Relaxed structures from a DFT study of the gas-phase reaction Hf(CH3O)(MeCp)2(CH3) + SiH(NH2)3 → HfH(MeCp)2(CH3) + Si(NH2)3(OCH3); second reactant: a molecular model of a hydride on nitride, surface modeled: silicon nitride

They can include metastable forms and fragments. Learned potentials proposed many of the starting structures.

A free molecule (13 C, 18 H and 1 Hf atoms, singlet), relaxed in ωB97X-D3(BJ):
32
pbc="F F F"
Hf -0.387 0.177 -0.017
C 0.789 0.615 1.861
H 0.205 0.425 2.777
H 1.096 1.676 1.885
H 1.717 0.02 1.939
C 0.55 -2.73 1.806
H 1.499 -2.746 1.25
H 0.706 -2.161 2.732
H 0.306 -3.769 2.081
C -0.559 -2.136 0.983
C -0.717 -2.251 -0.422
H -0.035 -2.771 -1.094
C -1.929 -1.604 -0.794
H -2.333 -1.525 -1.803
C -2.522 -1.084 0.381
H -3.454 -0.524 0.438
C -1.671 -1.399 1.47
H -1.831 -1.114 2.51
C 0.77 3.458 -0.626
H 1.255 4.174 -1.31
H -0.262 3.795 -0.45
H 1.309 3.492 0.333
C 0.79 2.073 -1.208
C -0.16 1.535 -2.122
H -1.036 2.061 -2.499
C 0.218 0.209 -2.433
H -0.309 -0.467 -3.105
C 1.398 -0.093 -1.701
H 1.952 -1.032 -1.729
C 1.756 1.068 -0.965
H 2.613 1.164 -0.298
H -1.722 1.464 0.131

The products' complex (14 C, 27 H, 1 Hf, 3 N, 1 O and 1 Si atoms, singlet), relaxed in ωB97X-D3(BJ):
47
pbc="F F F"
Hf 0.529 -0.368 -0.521
C 1.29 -0.892 1.623
H 2.107 -0.225 1.961
H 0.482 -0.813 2.372
H 1.696 -1.917 1.703
C 0.622 -3.897 -0.049
H 1.597 -3.871 -0.557
H 0.806 -3.867 1.034
H 0.151 -4.866 -0.284
C -0.265 -2.76 -0.473
C -1.154 -2.029 0.364
H -1.233 -2.134 1.444
C -1.873 -1.113 -0.433
H -2.608 -0.392 -0.08
C -1.452 -1.28 -1.781
H -1.81 -0.713 -2.638
C -0.476 -2.298 -1.802
H 0.039 -2.667 -2.689
C 1.735 2.365 -2.565
H 0.875 2.305 -3.245
H 2.594 2.777 -3.121
H 1.48 3.078 -1.767
C 2.077 1.012 -2.009
C 1.845 -0.24 -2.634
H 1.311 -0.382 -3.574
C 2.448 -1.258 -1.843
H 2.461 -2.324 -2.067
C 3.025 -0.647 -0.713
H 3.546 -1.153 0.096
C 2.779 0.75 -0.804
H 3.101 1.5 -0.08
C -3.176 0.411 2.797
H -3.906 0.442 1.969
H -3.469 1.168 3.545
H -3.224 -0.584 3.265
O -1.859 0.623 2.329
N -1.61 3.269 2.607
H -1.435 3.151 3.592
H -1.538 4.23 2.316
Si -1.428 1.975 1.505
H -0.379 1.068 -1.332
N 0.199 1.561 0.979
H 0.591 2.319 0.43
H 0.817 1.367 1.759
N -2.249 2.405 0.092
H -3.118 2.909 0.065
H -1.941 2.006 -0.786
